Computed values

We ran r2SCAN on an O atom (bonded to 1 In, 1 Ga and 1 Zn; 3.81 Å from the defect) at interstitial H (charge +1; as a hydroxyl; nearest metals Ga at 2.5 Å, Zn at 2.6 Å, In at 3.0 Å, Zn at 3.0 Å and Zn at 3.1 Å) in amorphous In-Ga-Zn oxide (In:Ga:Zn = 1:3:6) (remark: such values missed their lab check; a learned potential made the glass) and found that its ¹⁷O quadrupolar coupling constant C_Q is 5.04 MHz and its quadrupolar asymmetry parameter η_Q is 0.39.
We ran ωB97M-V/SMD//B3LYP-D4 on the first transition state in the aqueous cleavage of the In-O bond of [In(OH)3-OSi(OH)3]⁻ (a cluster model of a silicate of In) by HF with H3O⁺ (3 further explicit waters, etchant at 1 mol/L, its parts already together, a path on which the metal first binds the new group; at this point: In-F forms) and found that its Wiberg bond order (WBO) of the indium–oxygen bond to the leaving group is 0.45 and its forming-bond In–F Wiberg index is 0.15.
When a Ga atom (bonded to 5 O; 3.37 Å from the defect) at interstitial H (charge -1; as H on metal; nearest metals Zn at 1.8 Å, In at 1.8 Å, Zn at 3.2 Å, Ga at 3.4 Å and Ga at 3.7 Å) in amorphous In-Ga-Zn oxide (In:Ga:Zn = 4:1:1) is calculated with HSE06 on r²SCAN geometries (remark: such values missed their lab check; a learned potential made the glass; usually not the lowest form at this charge; includes a lasting rearrangement of the glass), the ⁷¹Ga QCC (C_Q) is -21.3 MHz.
We ran LDA on tetragonal (P42/nmc) ZrO2 with Zn on 3.12% of the cation sites and compensating vacancies on 1.56% of the O sites (clamped to the polar phase's (111) plane at 0% biaxial strain, in its own lowest orientation, one quasi-random Zr31ZnO63 cell) (remark: the same calculation in r2SCAN+rVV10 missed its lab check) and found that its film energy relative to the polar orthorhombic phase (Pca2_1) film is -2.5 meV per formula unit.